First-principles data

Formula; Symmetry; Case; Theory; Result
PtTe2Br6; P-1; -; r2SCAN; "main component Vzz of the bromine EFG tensor 67.79 10²¹ V/m²; ηQ(Br) 0.07; pure quadrupole resonance frequency of Br-79 253.2 MHz; CQ(⁷⁹Br) 506.0 MHz"
N3Br; Pm; element: Br; r2SCAN; "main component Vzz of the bromine EFG tensor 117.60 10²¹ V/m²; ηQ(Br) 0.01; CQ(⁷⁹Br) 877.78 MHz; pure quadrupole resonance frequency of Br-79 438.89 MHz"
PdGa2Br8; C2/m; -; r2SCAN+rVV10; "main component Vzz of the bromine EFG tensor 45.53 10²¹ V/m²; ηQ(Br) 0.00; pure quadrupole resonance frequency of Br-79 169.93 MHz; CQ(⁷⁹Br) 339.86 MHz"
copper bromide (CuBr2); C2/m; -; r2SCAN+rVV10; "main component Vzz of the bromine EFG tensor -25.75 10²¹ V/m²; ηQ(Br) 0.20; pure quadrupole resonance frequency of Br-79 96.8 MHz; CQ(⁷⁹Br) 192.2 MHz"
GeBrF5; C2/c; -; r2SCAN+rVV10; "main component Vzz of the bromine EFG tensor 175.10 10²¹ V/m²; ηQ(Br) 0.02; pure quadrupole resonance frequency of Br-79 653.53 MHz; CQ(⁷⁹Br) 1306.98 MHz"
cesium palladium bromide (Cs2PdBr6); P-3m1; -; r2SCAN+rVV10; "main component Vzz of the bromine EFG tensor 57.73 10²¹ V/m²; ηQ(Br) 0.08; pure quadrupole resonance frequency of Br-79 215.67 MHz; CQ(⁷⁹Br) 430.93 MHz"
Bi3Se4Br; C2/m; -; r2SCAN+rVV10; "main component Vzz of the bromine EFG tensor -8.39 10²¹ V/m²; ηQ(Br) 0.48; pure quadrupole resonance frequency of Br-79 32.5 MHz; CQ(⁷⁹Br) 62.60 MHz"
silver lead bromide (AgPb2Br5); C2/c; -; r2SCAN+rVV10; "main component Vzz of the bromine EFG tensor 11.70 10²¹ V/m²; ηQ(Br) 0.76; pure quadrupole resonance frequency of Br-79 47.6 MHz; CQ(⁷⁹Br) 87.30 MHz"
platinum bromide (PtBr2); Pnnm; -; r2SCAN; "main component Vzz of the bromine EFG tensor -45.20 10²¹ V/m²; ηQ(Br) 0.31; pure quadrupole resonance frequency of Br-79 171.4 MHz; CQ(⁷⁹Br) 337.4 MHz"